Simulation summary

Calculations on an O atom (neighbours Zn at 1.93 Å (which has 5 O), Zn at 1.96 Å (4 O), Zn at 2.13 Å (4 O), In at 2.36 Å (6 O)) in InGaZnO4 (amorphous) (defect-free, quenched sample 8, 1 eV broadening, energy scale calibrated to ZnO's measured peak) with r2SCAN with half a core hole (remark: such values missed their lab check; a learned potential made the glass) yield an onset energy of the oxygen K-edge NEXAFS spectrum at the 0.25 Mb level of 531.46 eV, a normalized first moment of the O K-edge XAS spectrum over 528–548 eV of 538.63 eV, an oxygen K-edge absorption peak energy (1st of 3 peaks) of 533.5 eV, a hν at the 2nd of 3 O K-edge absorption maxima of 537.6 eV and a hν at O K-edge XAS peak 3 of 3 of 541.0 eV.